crystal  symmetry  theory  remark  result  lab value
scheelite-type barium molybdate(VI)  I41/a, no. 88  LAK  doubtful: it includes the strain energy of another functional's geometry  energy of formation -2.89 eV/atom  formation enthalpy = -373.8 kcal/mol, or -2.702 eV/atom (298 K)
tetragonal PbB2S4  I422, no. 97  MACE-MPA-0 (machine-learned potential)  -  lowest optical phonon at the zone centre (negative if imaginary) 31.45 cm⁻¹  -